According to LDA on r2SCAN+rVV10 geometries, a free-standing (001) film of 6 cation layers cut from polar orthorhombic (Pca21) ZrO2 (polar axis c, 1×2 cell, with 2 × (OH⁻ added on the positive face and H⁺ added on the negative face), doped with 2 Sm for Zr and 1 O vacancy per 53 Å² cell, dopants in the outermost cation layer at the polarization's positive face) (remark: the same calculation in r2SCAN+rVV10 missed its lab check; includes a lasting rearrangement of the host; the doped film is only metastable with the dopants in the middle; includes a rearrangement of a face with the dopants in the middle) has a segregation energy from the film center, negative if favorable of -0.293 eV per Sm.